DFT results

Experimentally, Ni (Fm-3m) has a work function of 5.15 eV (clean metal electrode).
Task: estimate the r2SCAN+rVV10 on rescaled PBEsol geometries result for Ni (557) [Fm-3m] (non-reconstructed, misoriented from the (111) plane) (remark: not checked against measurements).
Answer: work function 4.80 eV

Q: What does r2SCAN give for cleavage through a sheet of Cu on Ti sites in the (100) plane of TiN [Fm-3m] (2.79 Cu per nm² or 1 per 4 primitive cells of the plane, neutral cell, cut between atomic planes 2.12 Å apart, with Ti and N outermost on both sides, with Cu on the relaxed surface after cleaving)?
A: The work function (of the face with Cu) is 3.17 eV.

As measured, Rh (fcc, Fm-3m) has a work function of 4.8 eV (photoelectric).
Q: What does r2SCAN+rVV10 on rescaled PBEsol geometries give for Rh (650) [Fm-3m] (non-reconstructed, misoriented from the (110) plane) (remark: not checked against measurements; run without spin, though a magnetic state lies lower)?
A: The work function is 4.60 eV.